Calculated properties

crystal & space group & method & ΔH$_f$ [eV atom⁻¹] & experiment \\
\hline
ZnBe$_2$Te$_3$ & Cmc2$_1$ & r2SCAN+rVV10 & -0.5 & - \\
CoRhP & F-43m & r2SCAN & -0.6 & - \\
HfTi$_5$GaSbH$_2$ & P4/mmm & r2SCAN & -0.4 & - \\
Li$_2$O$_2$ & P4$_2$/mnm & r2SCAN & -1.5 & Li2O2 (P63/mmc): formation enthalpy -151.2 kcal/mol (298 K) \\